crystal  system  method  remark  result
the reaction CHCHC* → CHC* + CH* on Al-terminated D023-ZrAl3(110)  -  r²SCAN+rVV10//rev-vdW-DF2  the same calculation in rev-vdW-DF2 missed its lab check  activation barrier from the adsorbed reactant 1.34 eV
reaction Ru(dmpd)2* → Ru(dmpd)* + dmpd* on Ru(0001) precovered with 3.8 NH per nm²  1.59 nm² cell, dmpd: 2,4-dimethylpentadienyl  optB88-vdW//rev-vdW-DF2  the same calculation in rev-vdW-DF2 missed its lab check on clean surfaces' barriers; the path may rise further; only an estimate, as no saddle converged  activation barrier from the adsorbed reactant 0.44 eV
the reaction Co(CO)3(NO)* → Co(CO)3* + NO* on Co/Si-terminated CoSi(100) precovered with 12.8 H per nm²  1.17 nm² cell  rev-vdW-DF2  this method missed its lab check on clean surfaces' barriers; the layer rearranges into a higher form than its reference, and a lower one may exist; an adsorbed state may be short-lived; it may split as it lands; only an estimate, as no saddle converged; further bonds break past the saddle  activation barrier from the adsorbed reactant 0.81 eV
reaction SiH(CH3)3* → SiH(CH3)2* + CH3* on Ir(111) precovered with 1.9 hfac per nm²  1.61 nm² cell, hfac: hexafluoroacetylacetonate  optB88-vdW//rev-vdW-DF2  the same calculation in rev-vdW-DF2 missed its lab check on clean surfaces' barriers; the barrier may be too high, as the path starts above the reactants' lowest state; further bonds break past the saddle  activation barrier from the adsorbed reactant 1.78 eV; energy of the transition state relative to the gas-phase reactant 1.08 eV
the reaction SiH3Cl* → SiH2Cl* + H* on Si-terminated NbSi2(10-12) precovered with 7.8 CH3 per nm²  1.53 nm² cell  r²SCAN+rVV10//rev-vdW-DF2  the same calculation in rev-vdW-DF2 missed its lab check on clean surfaces' barriers; the surface itself rearranges; the layer rearranges into a higher form than its reference, and a lower one may exist; may include a further rebuilding of the surface  activation barrier from the adsorbed reactant 0.07 eV; reverse activation barrier from the separately adsorbed products 0.52 eV; energy of the transition state less that on the clean surface, both relative to the gas 0.63 eV
reaction H2O2* → 2 OH* on Rh(111) precovered with 1.3 hfac per nm²  1.57 nm² cell, hfac: hexafluoroacetylacetonate  optB88-vdW//rev-vdW-DF2  the same calculation in rev-vdW-DF2 missed its lab check on clean surfaces' barriers; an adsorbed state may be short-lived; the saddle is mainly another motion than the bond's breaking  activation barrier from the adsorbed reactant 0.02 eV
SiCl₂CH₃* → SiClCH₃* + Cl* on the Si-terminated Mo₅Si₃(110) surface  -  optB88-vdW//rev-vdW-DF2  the same calculation in rev-vdW-DF2 missed its lab check  activation barrier from the adsorbed reactant 0.27 eV
the reaction Al(C2H5)2Cl* → Al(C2H5)2* + Cl* on Al/Cu-terminated η2-CuAl(001) (axes b < c < a)  -  optB88-vdW//rev-vdW-DF2  the same calculation in rev-vdW-DF2 missed its lab check  activation barrier from the adsorbed reactant 0.62 eV; energy of the transition state relative to the gas-phase reactant -1.24 eV
the reaction AlI3* → AlI2* + I* on Al/Ni-terminated NiAl(110) precovered with 3.7 (Cp) per nm²  1.64 nm² cell  RPBE//rev-vdW-DF2  an adsorbed state may be short-lived; it may split as it lands; the barrier may be too high, as the path starts above the reactants' lowest state; the saddle has no imaginary mode on a rigid slab  activation barrier from the adsorbed reactant 1.85 eV
surface reaction CCHCHCHC(ads) → CCHCHCC(ads) + H(ads) on IrAl(110) (Al/Ir termination, Al precoverage 15.6 nm⁻²)  1.02 nm² cell  RPBE//rev-vdW-DF2  the surface itself rearranges  activation barrier from the adsorbed reactant 2.09 eV; reverse activation barrier from the separately adsorbed products 1.09 eV; energy of the transition state less that on the clean surface, both relative to the gas 0.28 eV
surface reaction CH<sub>2</sub>CNH_ads → CH<sub>2</sub>CN_ads + H_ads on NiSi(010) terminated by both Ni and Si atoms (axis convention b < a < c)  -  r²SCAN+rVV10//rev-vdW-DF2  the same calculation in rev-vdW-DF2 missed its lab check  activation barrier from the adsorbed reactant 1.53 eV; energy of the transition state relative to the gas-phase reactant -1.73 eV
the reaction Mo(C2H5)Cp2Cl* → Mo(C2H4)Cp2Cl* + H* on Mo(110)  -  RPBE//rev-vdW-DF2  an adsorbate's ring lies on the surface, and has nearly left its metal; the barrier may be far too high, as the path may not begin at the reactant's lowest pose  activation barrier from the adsorbed reactant 0.62 eV
SiH<sub>3</sub>Cl* dissociation to SiH<sub>3</sub>* + Cl* over Cl-precovered (8.0 nm⁻²), Si-terminated tetragonal WSi<sub>2</sub>(112)  1.24 nm² cell  optB88-vdW//rev-vdW-DF2  the same calculation in rev-vdW-DF2 missed its lab check on clean surfaces' barriers; the surface itself rearranges; the layer has a lower arrangement that the search missed; may include a further rebuilding of the surface  activation barrier from the adsorbed reactant 2.21 eV
reaction SiH3Cl* → SiH3* + Cl* on Ni-terminated δ-Ni2Si(100) (axes b < a < c) precovered with 5.7 Cl per nm²  1.05 nm² cell  RPBE//rev-vdW-DF2  the layer rearranges into a higher form than its reference, and a lower one may exist; the barrier may be too high, as the path starts above the reactants' lowest state  activation barrier from the adsorbed reactant 0.55 eV
ScBr<sub>3</sub>_ad → ScBr<sub>2</sub>_ad + Br_ad on the (010) facet of ScSi terminated by both Sc and Si (axis lengths c < a < b)  -  RPBE//rev-vdW-DF2  -  activation barrier from the adsorbed reactant 0.61 eV; energy of the transition state relative to the gas-phase reactant -2.23 eV
the reaction Ti(cyclo[CCHCHCHCH])Cl3* → TiCl3* + cyclo[CCHCHCHCH]* on Si/Ti-terminated C54-TiSi2(131) (axes a < b < c)  -  r²SCAN+rVV10//rev-vdW-DF2  the same calculation in rev-vdW-DF2 missed its lab check; an adsorbate's ring lies on the surface, and has nearly left its metal; close to its periodic image, so may depend on the cell's size; the saddle has no imaginary mode on a rigid slab; the barrier may be too low, as DFT didn't follow the whole path; the saddle is mainly another motion than the bond's breaking  activation barrier from the adsorbed reactant 1.22 eV
H<sub>2</sub>* → 2 H* on Al-terminated Al<sub>3</sub>Ta(110) with 15.8 Ta atoms per nm² preadsorbed  1.4 nm² cell  optB88-vdW//rev-vdW-DF2  the same calculation in rev-vdW-DF2 missed its lab check on clean surfaces' barriers; an adsorbed state may be short-lived; it may split as it lands  activation barrier from the adsorbed reactant 0.04 eV
reaction Zr(cyclo[CCHCHCHCH])(Cp)* → Zr(Cp)* + cyclo[CCHCHCHCH]* on Si-terminated ZrSi2(021) (axes c < a < b)  -  RPBE//rev-vdW-DF2  -  activation barrier from the adsorbed reactant 1.80 eV
*Ni(CH<sub>3</sub>)Cl → *NiCl + *CH<sub>3</sub> on the Al-terminated (10-11) facet of Ni<sub>2</sub>Al<sub>3</sub>  -  optB88-vdW//rev-vdW-DF2  the same calculation in rev-vdW-DF2 missed its lab check; the saddle has no imaginary mode on a rigid slab  activation barrier from the adsorbed reactant 0.24 eV
reaction Ru(Me-amd)2(CO)2* → Ru(Me-amd)(CO)2* + Me-amd* on Al/Ru-terminated RuAl(110)  Me-amd: N,N'-dimethylacetamidinate  r²SCAN+rVV10//rev-vdW-DF2  the same calculation in rev-vdW-DF2 missed its lab check; the slab's lower magnetic state isn't used  activation barrier from the adsorbed reactant 0.70 eV; energy of the transition state relative to the gas-phase reactant -4.19 eV
surface reaction SiI<sub>2</sub>CH<sub>3</sub>* → CH<sub>3</sub>* + SiI<sub>2</sub>* on the Si termination of HfSi(210) indexed with b < c < a  -  rev-vdW-DF2  this method missed its lab check; only an estimate, as no saddle converged  activation barrier from the adsorbed reactant 1.94 eV
the reaction Al(CH3)2Cl* → Al(CH3)Cl* + CH3* on Al/Sc-terminated Al3Sc(111) precovered with 8.6 CH3 per nm²  1.16 nm² cell  rev-vdW-DF2  this method missed its lab check on clean surfaces' barriers  activation barrier from the adsorbed reactant 2.18 eV; energy of the transition state relative to the gas-phase reactant 1.54 eV
reaction H2O* → OH* + H* on Si-terminated IrSi(011) (axes b < a < c) precovered with 5.1 OH per nm²  1.57 nm² cell  rev-vdW-DF2  this method missed its lab check on clean surfaces' barriers  activation barrier from the adsorbed reactant 1.02 eV; energy of the transition state relative to the gas-phase reactant 0.32 eV
reaction NiO(iPr-dad)* → NiO* + iPr-dad* on Ni(111)  iPr-dad: 1,4-diisopropyl-1,4-diazabutadiene  RPBE//rev-vdW-DF2  -  activation barrier from the adsorbed reactant 1.34 eV